Crystal & System & Method & Remark & Result \\
\hline
amorphous oxide with a metal composition of In:Ga:Zn = 5:1:3 & Zn atom (bonded to 4 O; 3.93 Å from the defect) at an O vacancy (charge +2; the missing O was bonded to 2 In, 1 Ga and 1 Zn; nearest metals In at 2.3 Å, In at 2.3 Å, Zn at 2.5 Å, Ga at 2.9 Å and In at 3.3 Å) & r2SCAN meta-GGA & such values missed their lab check; a learned potential made the glass; the structure isn't a minimum in HSE06; includes a lasting rearrangement of the glass & ⁶⁷Zn C_Q 25.0 MHz; quadrupolar asymmetry 0.66 \\
the aqueous oxidation of the Si-H bond of Si(OSiH3)2(SiH3)-H (a cluster model of silicon's native oxide) by HO2⁻ & 3 further explicit waters, etchant at 1 mol/L, multistep oxidation & PBE0-D3(BJ)/SMD//B3LYP-D4 & this method missed its lab check; the change with temperature is unreliable & common logarithm of the transition-state theory (TST) rate per bond per second in 1 molar etchant at 80 °C 5.7 \\